At the rev-vdW-DF2 level, SiFCH3 adsorbed on Si-terminated CoSi2(111) shows a shortest bond from adsorbate Si to surface Co of 2.23 Å, a shortest bond from adsorbate Si to surface Si of 2.40 Å, a C-H bond length within the adsorbate of 1.10 Å, a C-Si bond length within the adsorbate of 1.87 Å and a Si-F bond length within the adsorbate of 1.63 Å.
At the ωB97X-D3(BJ) level, gaseous CrCl4 (name: chromium tetrachloride) shows a Cr-Cl distance (center to ligand) of 2.091 Å, a smallest Cl-Cr-Cl angle of 109 degrees and a largest Cl-Cr-Cl angle of 110 degrees.
At the B2GP-PLYP-D3(BJ)//ωB97X-D3(BJ) level, the gas-phase dissociation BH2Me → BH2 + CH3 (remark: not checked against measurements) shows a bond dissociation energy at 0 K of 4.39 eV.
At the transition-state theory on ωB97M-V//PBE0-D3(BJ) level, the gas-phase reaction AlH2(OMe) → AlH3 + HCHO (remark: not checked against measurements; the saddle lies below the separated products) shows a log10 of the high-pressure rate constant in s⁻¹ (200 °C) of -7.8, a log10 of the high-pressure rate constant in s⁻¹ (300 °C) of -3.8 and a log10 of the high-pressure rate constant in s⁻¹ (400 °C) of -1.2.
According to HISS, a vacancy–Bi defect pair (V_Si–Bi_Si) in silicon (Si) (net magnetization 2 μB (q = +1), 1 μB (q = 0)) (remark: the spin is unsure; may be a broken-symmetry spin state; such barriers missed their lab check, and real ones can be far lower) has a Marcus capture barrier (hole capture at charge 0) of 0.06 eV.
According to B2GP-PLYP-D3(BJ)//ωB97X-D3(BJ), the F⁻ + GaF2·py channel in gas-phase DEA to the pyridine adduct GaF3·py (py: pyridine) (remark: not checked against measurements) has a thermochemical threshold energy at 0 K of 2.35 eV.
According to DD-PBE0 on r2SCAN+rVV10 geometries, anatase TiO2 co-doped with 1 Sc substituting for Ti and 1 interstitial H per 16 formula units (Pm-symmetry configuration, lowest in energy of those found, stress σ = 0) (remark: not checked against measurements) has a calculated band gap of 3.61 eV.
At the r2SCAN+rVV10 with PBEsol's Born charges and ε∞ level, a periodic (100) heterostructure of rutile-structured TiO2 and HfO2 (3 and 3 cation planes in turn, stress-free, space group P2, the ideal rutile cell's axes, single domain at 0 K and fixed strain) (remark: this method missed its lab check; the cell is polar, so this may be a frozen ferroelectric's response; undoped rutile TiO2 comes out much too soft) shows a permittivity between fields of ±1 MV/cm (normal to the layers) of 36.5, a polarization induced by 1 MV/cm (normal to the layers) of 3.14 μC/cm² and an energy density stored at 1 MV/cm (normal to the layers) of 1.57 J/cm³.
According to rev-vdW-DF2, the surface reaction CH3CH2CH2CH2_ads → CH3CH2CH2CH_ads + H_ads on NiSi(111), Ni/Si termination (remark: not checked against measurements) has a reaction energy (each species adsorbed separately) of 0.12 eV.
At the harmonic transition-state theory on optB88-vdW//rev-vdW-DF2 level, the surface reaction Ti(NH2)Br3_ads → Ti(NH2)Br2_ads + Br_ads on TiN(100), N/Ti termination (remark: the same calculation in rev-vdW-DF2 missed its lab check on barriers) shows a log10 of the forward rate constant in s⁻¹ (200 °C) of 3.6, a log10 of the forward rate constant in s⁻¹ (300 °C) of 5.2, a log10 of the forward rate constant in s⁻¹ (400 °C) of 6.4 and a log10 of the backward rate constant in s⁻¹ (300 °C, per site at unit coverages) of 11.4.
According to transition-state theory on rev-vdW-DF2//r2SCAN+rVV10, the reaction Hf(NMe2)4 → C8H23HfN4* + H* (by C-H scission; Hf(NMe2)4 = tetrakis(dimethylamido)hafnium) at a full inhibitor layer of 1,3-dimethylimidazol-2-ylidene (bound by IMe → C5H7N2* + ½ H2; 3.4 per nm²), less one molecule per cell, on clean (111) surface of copper (10 Pa gas pressure, 1.48 nm² cell) (remark: not checked against measurements; a product has no bond to the surface, and might desorb; from a constrained structure, not a true saddle; its electronic state is in doubt; the inhibitors move aside, over an unknown barrier; with estimated vibrations) has a log10 of the reverse rate constant in s⁻¹ (250 °C) of 10.8.
At the LDA level, antipolar orthorhombic (Pbca) Hf0.5Zr0.5O2 with Dy on 18.8% of the cation sites and compensating vacancies on 4.69% of the O sites (stress-free, one quasi-random Hf13Zr13Dy6O61 cell) (remark: not checked against measurements; the polar phase is strongly distorted; a more distorted form of the stress-free polar phase is lower; the antipolar phase is strongly distorted; a more distorted form of the stress-free antipolar phase is lower) shows an energy relative to the polar Pca21 phase of -22.2 meV per formula unit.
At the scalar-relativistic r2SCAN level, an isolated system of one neutral chromium atom and one neutral hafnium atom (pair potential normalized to the Coulomb repulsion of the bare nuclei, lowest electronic state obtained) (remark: not checked against measurements) shows a screening function (0.7 Å apart) of 0.0180, a screening function (0.8 Å apart) of 0.0115 and a screening function (0.9 Å apart) of 0.00738.
According to transition-state theory with Eckart tunneling on ωB97M-V//ωB97X-D3(BJ), the gas-phase ligand exchange Pt(MeCp)(CH3)3 + AlI3 → Pt(MeCp)(CH3)2I + Al(CH3)I2 (remark: not checked against measurements) has a log10 of the rate constant in cm³ molecule⁻¹ s⁻¹ (100 °C, high-pressure limit) of -23.6, a log10 of the rate constant in cm³ molecule⁻¹ s⁻¹ (200 °C, high-pressure limit) of -22.2, a log10 of the rate constant in cm³ molecule⁻¹ s⁻¹ (300 °C, high-pressure limit) of -21.2 and a log10 of the rate constant in cm³ molecule⁻¹ s⁻¹ (400 °C, high-pressure limit) of -20.5.
At the r2SCAN+rVV10 level, a C atom (in C2H6N; bonded to 3 H and N; one of 2 alike) of the adsorbed product of the step Hf(NMe2)4 → Hf(NMe2)3* + NMe2* on pristine iridium (111) substrate (θ = 0.98 nm⁻²) (remark: the product may have lower forms) shows a bond length C-H of 1.10 Å, a bond length C-N of 1.47 Å and a height above the adsorbate-free surface's top heavy atom of 2.7 Å.
According to RPBE//r2SCAN+rVV10, the reaction 1/2 N2(g) → N(surface) on initially bare RuAl(110), after adsorbing 1.0 N per nm² (1.00 nm² cell) (remark: r2SCAN+rVV10 missed its lab check; r2SCAN+rVV10's magnetism here may be an artefact) has a mean reaction energy (from zero up to this coverage) of -0.41 eV.